## zirconium nitride, (10-10)-oriented slab, thickness ~8 Å, As replacing the outermost N atoms
GGA-PBEsol results
average nearest-neighbor distance: 2.342 Å
separation of the outermost nuclei along the surface normal: 8.912 Å
nearest-neighbour distance from a substitution site to the rest of the slab: 2.760 Å

## ScCoSn [Fmmm], (110) surface, 6.8 Å film
GGA-PBEsol results
average nearest-neighbor distance: 2.538 Å
geometric slab thickness excluding atomic radii: 6.521 Å
shortest interatomic distance: 2.378 Å

## RuNiSi₂(001) surface [P2₁], film 9.1 angstroms in thickness
GGA-PBEsol results
average nearest-neighbor distance: 2.354 Å
geometric slab thickness excluding atomic radii: 7.540 Å
shortest interatomic distance: 2.333 Å

## Zr3Si2 [P4/mbm], (100) surface, 7.1 Å film
GGA-PBE results
average nearest-neighbor distance: 2.630 Å
geometric slab thickness excluding atomic radii: 5.712 Å
shortest interatomic distance: 2.431 Å